Computed values

Compound, Case, Theory, Remark, Result
clean 2×1-reconstructed Si(001) surface with one Ga impurity just beneath the reaction site, "reaction BH3(g) → BH2* + H* (dissociative adsorption) at the two atoms of one dimer (bare Si and bare Si), slab model with a 2.36 nm² lateral cell", r²SCAN+rVV10, not checked against measurements, ΔE_ads before reaction (negative if bound) -2.20 eV; E_rxn (product vs. separated reactants) -2.11 eV
α-cristobalite SiO2(101) with 4.9 single silanols per nm², "etch step (*O)2SiF2 + SF4(g) → (*O)SiF3 + *OSF3 (SF4 breaking the Si-O back bond; once the site has reacted with 1 HF), 1.63 nm² cell", rev-vdW-DF2//r²SCAN+rVV10, not checked against measurements, energy of adsorption before reaction (negative = favourable) -0.47 eV; energy of reaction (infinitely separated reactants to product) 0.49 eV; net energy change from non-interacting reactants to product at the preferred site among those tested 0.01 eV
"otherwise H-covered Si(001)-2×1, with one P atom just under the site", "reaction SiHCl3(g) → SiHCl2* + Cl* (dissociative adsorption) at the two atoms of one dimer (bare Si and bare Si), 2.36 nm² cell", r²SCAN+rVV10, not checked against measurements, ΔE_ads before reaction (negative if bound) -0.38 eV; E_rxn (product vs. separated reactants) -1.51 eV
clean Si(001)-2×1 at an in-plane strain of +3.0%, "reaction Si2H6(g) → SiH3* + SiH3* (dissociative adsorption; the two halves go to facing atoms of two dimer rows) at whichever two nearby dimer atoms give the lowest path (bare Si and bare Si), slab model with a 2.51 nm² lateral cell", r²SCAN+rVV10, not checked against measurements; a bare dimer is flat rather than buckled in some state; on this stretched face a flat dimer may be lower, "ΔE_ads before reaction (negative if bound) -0.62 eV; E_rxn (product vs. separated reactants) -2.53 eV; product energy referenced to the separated reactants, at the energetically preferred site found -2.67 eV"